First-principles data

According to r2SCAN meta-GGA, Sr2DyOsO6 (C2/m) has a D_calc of 7.50 g/cm³ and an energy above the convex hull of competing phases of -55 meV atom⁻¹.
At the r2SCAN+U level, SrNiHf2O6 (C2/m) shows a D_calc of 7.77 g/cm³ and an energy above the convex hull of competing phases of 63 meV atom⁻¹.